Simulation summary

Q: What does LDA give for Fe2Pd6Au (Fmmm, orthorhombic) (spins ferromagnetic)?
A: The magnetic moment is 0.88 Bohr magnetons per atom.

Q: What does HLE17 give for Rb2MoBr6 (Fm-3m)?
A: The magnetic moment is 0.22 Bohr magnetons per atom.

Task: estimate the r²SCAN result for Fe2ZnAl (I4/mmm) (spins ferromagnetic).
Answer: magnetic moment 1.15 Bohr magnetons per atom

Q: What does HSE06 give for Co5Ni3Pd2 (Amm2, orthorhombic)?
A: The magnetic moment is 1.32 Bohr magnetons per atom.

Task: estimate the PBEsol result for Sr2IrInO6 (C2/m, monoclinic) (+1.5% biaxial strain in the (001) plane).
Answer: magnetic moment 0.20 Bohr magnetons per atom

Task: estimate the optB88-vdW result for Sc2NiInO6 (R3, rhombohedral).
Answer: magnetic moment 0.10 Bohr magnetons per atom

Q: What does r²SCAN give for GdGa2Sb (P4/mmm, tetragonal)?
A: The magnetic moment is 1.76 Bohr magnetons per atom.

Task: estimate the MS2 result for Ag7Co2Sn2Sb (P-3m1, trigonal) (at 12 GPa).
Answer: magnetic moment 0.29 Bohr magnetons per atom

Task: estimate the PBEsol result for Co2VGeSi2 (P4/mmm, tetragonal).
Answer: magnetic moment 0.07 Bohr magnetons per atom

Task: estimate the r²SCAN result for FeCo4Pd2Pt3 (Pmm2, orthorhombic) (at 5 GPa).
Answer: magnetic moment 1.30 Bohr magnetons per atom

Q: What does vdW-DF-C09 give for Mn2Se3 (R-3, rhombohedral)?
A: The magnetic moment is 0.00 Bohr magnetons per atom.

Task: estimate the rev-vdW-DF2 result for Ta2MnS2Se4 (P3m1) (spins ferromagnetic).
Answer: magnetic moment 0.27 Bohr magnetons per atom